Computed values

With HSE06, we obtain for a defect pair of Si at a substitutional site and a H interstitial defect in diamond-cubic Ge (at the measured lattice, charge 0, spin 1/2, about C3v symmetry, nucleus: Ge with 1 H at 1.74 Å and 3 Ge at 2.41 to 2.42 Å, with the most spin) (remark: this charge is never the stable one; probably depends on the cell's size; the isotropic part lacks core polarization) an isotropic ⁷³Ge hyperfine constant of -75.6 MHz and a ⁷³Ge dipolar hyperfine constant T (A∥ = a$_{iso}$ + 2T) of -14.0 MHz.

With r²SCAN+rVV10 on rev-vdW-DF2 geometries, we obtain for an ordered monolayer of the thiol C12H23F3S (R-SH → RS* + H*, R = 12,12,12-trifluorododecyl, H* on a surface anion) on clean rutile TiO$_{2}$(110) (2.61 molecules per square nanometre, with 1 in the computational cell) (remark: not checked against measurements; sensitive to the slab's thickness) an energy change per molecule on reaction of the gas with the uncoated surface (negative if energy is released) of -2.00 eV.

With optB88-vdW//rev-vdW-DF2, we obtain for the reaction Ni(Me-amd)* → Ni* + Me-amd* on Si-terminated NiSi2(111) precovered with 5.2 Cl per nm² (1.15 nm² cell, Me-amd: N,N'-dimethylacetamidinate) (remark: the same calculation in rev-vdW-DF2 missed its lab check on clean surfaces' barriers) an activation energy from the adsorbed reactant of 1.50 eV and a reverse reaction barrier with respect to separately adsorbed products of 1.56 eV.

Calculations on Sr replacing Ga in ZnInGaO$_{4}$ in #160 (modeled as ordered, q = -1 defects at 1E20/cm³, 300 K, single-mode relaxation-time approximation, no phonon scattering by electrons or holes) with HSE06 (partly with r²SCAN force constants) + T-matrix and Boltzmann transport (remark: the same calculation in r2SCAN missed its lab check on dopants that give free carriers; the defect's scattering is probably a little low; the real, disordered material conducts heat much less well) yield a frequency below which phonons carry 50% of the heat of 1.3 THz and a phonon mean free path (MFP) at which cumulative κ reaches 50% of the total of 230 nm.

Calculations on the band of the Hf-O stretch of O bonded to Hf and two Ru (one mode per cell) at the reacting site after the step HfCl4 → HfCl3* + Cl* on Ru(0001) with hcp-site O at one-quarter-monolayer coverage in a (2×2) arrangement (1.0 nm² supercell) with r²SCAN+rVV10 (remark: not checked against measurements; the product may have lower forms) yield an IR intensity per cell with the field normal to the surface of 8.8 km/mol.

With r²SCAN+rVV10, we obtain for the etch step (*GeH)(*Si)2Si(OH) + HF(g) + HF(g) → (*Si)2SiF(OH) + *GeH2 + HF(g) (HF breaking the Si-Ge dimer bond, with a second HF as the proton's relay) on Si$_{0.5}$Ge$_{0.5}$(100) with coadsorbed OH (on every dimer Si) and H (on every dimer Ge) in an alternating-side pattern along the row (reacting Si initially bonded to O (1.66 Å), Si (2.35 Å), Si (2.36 Å) and Ge (2.47 Å), breaking the 2.47 Å bond, cell area 1.22 nm²) (remark: one random arrangement of the alloy) a length of the newly formed Si–F bond in the product of 1.61 Å and a length of the newly formed Ge–H bond in the product of 1.53 Å.

With r²SCAN+rVV10, we obtain for the W(110)/w-AlN(0001)/W(110) capacitor in short circuit (8 cation planes thick, bcc W strained to fit the film, abrupt single-domain model, polarized from bottom to top, with one N vacancy in the layer of cation plane 4 from the bottom, one per 42 Å², neutral cell, planes counted from the interface that the polarization points away from) (remark: not checked against measurements) a cation–anion polar displacement along the film normal in cation plane 1 of 0.52 Å, a cation–anion polar displacement along the film normal in cation plane 2 of 0.52 Å, a cation–anion polar displacement along the film normal in cation plane 3 of 0.52 Å, a cation–anion polar displacement along the film normal in cation plane 5 of 0.63 Å, a cation–anion polar displacement along the film normal in cation plane 6 of 0.64 Å and a cation–anion polar displacement along the film normal in cation plane 7 of 0.64 Å.

Calculations on gaseous BCpMe2 (name: (cyclopentadienyl)dimethylborane) with G0W0@ωB97X-D3(BJ)//ωB97X-D3(BJ) yield an electron binding energy of occupied level 13, numbered downward from the highest with degenerate levels taken together of 17.9 eV.